DFT results

Q: What does PBEsol give for SiGe9 (Cm, No. 8)?
A: The transverse sound velocity vt of the polycrystalline aggregate is 3.165 km s⁻¹ and the ΘD (elastic) is 368.9 K.

Task: estimate the PBEsol result for MgCu2SiS2Se2 (Fmm2).
Answer: transverse sound velocity vt of the polycrystalline aggregate 2.530 km s⁻¹ and ΘD (elastic) 312.5 K

Task: estimate the PBEsol result for SnGe2Si2 (Imm2, No. 44).
Answer: transverse sound velocity vt of the polycrystalline aggregate 3.138 km s⁻¹ and ΘD (elastic) 360.4 K

Q: What does PBEsol give for the cadmium zinc mercury selenide Cd4ZnHgSe6 (Cm, No. 8)?
A: The transverse sound velocity vt of the polycrystalline aggregate is 1.660 km s⁻¹ and the ΘD (elastic) is 184.9 K.